{"formula": "rhombohedral lanthanum aluminum oxide", "sg": "R-3c", "case": "defect pair of magnesium substituting for aluminum and nitrogen substituting for oxygen, ground-state configuration in each charge state", "xc": "DD-r2SCAN", "remark": "rough, as the host's stress is far from linear; not checked against measurements", "∂(ε(+3/+2) − E_VBM)/∂P [meV/GPa]": -4, "linear pressure coefficient of E_CBM − ε(+3/+2) [meV/GPa]": -4}
{"formula": "gas-phase electron-impact dissociative ionization SnF4(AsH3) + e⁻ → F⁺ + SnF3(AsH3) + 2e⁻", "xc": "CCSD(T)//ωB97X-D3(BJ)", "remark": "not checked against measurements", "minimum energy thermochemically required for the reaction at 0 K [eV]": 22.10}
{"formula": "wurtzite GaN", "sg": "P63mc", "case": "P on N's site next to a vacancy of Ga, charge -3, Cs symmetry, local vibrational mode: the 2nd highest of 3, in a phonon gap", "xc": "RPBE at r2SCAN's lattice", "remark": "its lab check passed, but had no case like this", "harmonic vibrational wavenumber [1/cm]": 407}
{"formula": "w-aluminum nitride", "case": "defect pair of magnesium substituting for aluminum and an aluminum vacancy, M_tot = 3 μ_B at q = -1, M_tot = 2 μ_B at q = -2", "xc": "HISS", "remark": "the spin is unsure; the pair isn't bound at some charges", "mass-weighted lattice relaxation ΔQ between the -1 and -2 charge states [amu^½ Å]": 1.21, "maximum atomic displacement between charge states -1 and -2 [Å]": 0.14}